DFT results

At the PBEsol level, KLaSiS4 [P21/m] (-1% strain applied along the [100] axis) (remark: doubtful) shows a mh* (harmonic average over directions) of 0.625 mₑ. At the SCAN level, BaCaTi2O6 [P4mm] shows a mh* (harmonic average over directions) of 1.408 mₑ. According to LDA, GaB5N6 [P-62m] has a mh* (harmonic average over directions) of 0.885 mₑ. At the r²SCAN level, BaSrZrTiO6 [F-43m] (remark: doubtful) shows a mh* (harmonic average over directions) of 1.199 mₑ. At the PBE level, W4S7Se [Cm] shows a mh* (harmonic average over directions) of 0.657 mₑ. According to PBE+U, W3MoO12 [Amm2] (remark: doubtful) has a mh* (harmonic average over directions) of 1.646 mₑ. At the LDA level, tetragonal K2SnCl6 (+3% strain applied along the [001] axis) (remark: doubtful) shows a mh* (harmonic average over directions) of 2.372 mₑ. According to PBEsol, Ti2SnSiO8 [Pmmm] (under 4 GPa pressure) has a mh* (harmonic average over directions) of 1.815 mₑ. According to LDA, Cs2AgBiCl6 double perovskite [Fm-3m] has a mh* (harmonic average over directions) of 0.334 mₑ. At the LDA level, Mg2HfZrO6 [P4/mmm] (remark: doubtful) shows a mh* (harmonic average over directions) of 1.612 mₑ. At the rev-vdW-DF2 level, WMoSe2Te2 [P3m1] shows a mh* (harmonic average over directions) of 1.145 mₑ. According to PBEsol, SnHf2SiO8 [Pmmn] has a mh* (harmonic average over directions) of 1.995 mₑ and an energy relative to the Immm ordering of 7.699 meV/atom. At the PBEsol level, Ge2SeTe [Cm] (+2% biaxial strain in the (010) plane, other dimensions held) (remark: doubtful) shows a mh* (harmonic average over directions) of 0.108 mₑ. At the PBE+D3 level, Ga5AlP6 [Cm] (-1% uniaxial strain along [010]) shows a mh* (harmonic average over directions) of 0.228 mₑ. According to PBEsol, GaAl2As3 [I-4m2] has a mh* (harmonic average over directions) of 0.179 mₑ. According to LDA, LaScNb2O8 [C2] has a mh* (harmonic average over directions) of 1.896 mₑ. At the r²SCAN level, LuScB2S6 [R-3] shows a mh* (harmonic average over directions) of 0.619 mₑ. At the LAK level, LaYAl2O6 [R32] (remark: doubtful) shows a mh* (harmonic average over directions) of 1.066 mₑ. At the PBEsol level, ZnV2O6 [C2] (remark: doubtful) shows a mh* (harmonic average over directions) of 2.862 mₑ. At the RPBE level, Sr3MgNb2O9 [P-3m1] (remark: doubtful) shows a mh* (harmonic average over directions) of 1.297 mₑ. According to AM05, GeSi2O6 [C2] ((100) in-plane biaxial strain of +1.5%, no out-of-plane cell relaxation) (remark: doubtful) has a mh* (harmonic average over directions) of 3.810 mₑ. According to vdW-DF-cx, monoclinic HfO2 (+1.5% strain applied along the [010] axis) has a mh* (harmonic average over directions) of 2.401 mₑ. At the PBE level, Cd4SbB3O10 [Cm] ((010) in-plane biaxial strain of -3%) (remark: doubtful) shows a mh* (harmonic average over directions) of 2.519 mₑ and a total energy per atom referenced to zero strain of 12.10 meV/atom. At the PBEsol level, GaAl7P8 [R3m] shows a mh* (harmonic average over directions) of 0.362 mₑ. At the PBEsol level, Ca2H3PO6 [P-62m] (+3.6% strain applied along the [0001] axis) (remark: doubtful) shows a mh* (harmonic average over directions) of 4.195 mₑ. At the LDA level, W4SSe7 [P3m1] ((0001) in-plane biaxial strain of +2.4%, no out-of-plane cell relaxation) shows a mh* (harmonic average over directions) of 0.944 mₑ. At the LDA level, RbGaO2 [Fd-3m] (-2% biaxial strain in the (001) plane) (remark: doubtful) shows a mh* (harmonic average over directions) of 1.760 mₑ. According to revTPSS, SnZnO2 [P4mm] has a mh* (harmonic average over directions) of 0.843 mₑ. At the GFN1-xTB (tight binding) level, GeSi5N8 [I-4] (remark: doubtful) shows a mh* (harmonic average over directions) of 2.355 mₑ. According to r²SCAN+rVV10, Ba2ZrPbO6 [Fm-3m] ((001) in-plane biaxial strain of -3%, no out-of-plane cell relaxation) (remark: doubtful) has a mh* (harmonic average over directions) of 1.216 mₑ. At the GLLB-SC level, HgCd3S4 [P3m1] shows a mh* (harmonic average over directions) of 0.341 mₑ. According to GFN1-xTB (tight binding), SnGeSi4N8 [Pm] (-3% biaxial strain in the (001) plane) (remark: doubtful) has a mh* (harmonic average over directions) of 4.348 mₑ.